First-principles data

Crystal	Symmetry	Functional	Remark	Alloy formation enthalpy from the P-3m1 parent compounds TiAg2F8 and TiCu2F8 [meV per atom]
Ag1 Cu1 F8 Ti1	P3m1, trigonal	SevenNet-0 (machine-learned potential)	doubtful: the cell and its end members may not have kept one structure	6.847